Formula	Symmetry	Case	experiment	Functional	Calculated E_gap [eV]
Na₂AlGaS₄	C2	-	-	hybrid DFT (HSE06)	3.95
CrVO₄ (chromium orthovanadate)	C2/m	fixed NiVO₄ cell	unstrained CrVO4 (phase II): band gap = 2.6 eV	PBEsol+DMFT	1.70
Pt₆GaGe	I4̄2m	(001)-plane biaxial strain: -0.8%	-	HISS+SOC	0.00
LiYI₄	P1̄	-	-	HSE06+D3	3.50